Computed values

monoclinic HfO2 [P2_1/c] by PBE (remark: doubtful: it includes the strain energy of another functional's geometry) => ΔE relative to Pca21 -26.55 meV/atom
ZrO2 [P4_2/nmc] by SevenNet-0 (machine-learned potential) => ΔE relative to Pca21 18.33 meV/atom